Simulation summary

At the PET-OMAD-S (machine-learned potential) level, Ag6InSb in I4/mmm shows an atomic volume of 18.5 Å3/atom. According to HSE06+D3(BJ), a Bi-on-Mo substitution (next to 6 S) in TiMoS$_3$Te in P3m1 (1 in every 6 substituted) has a mean density of states in a window of roughly ±0.4 eV centred on E$_F$ of 0.248 states/eV per atom.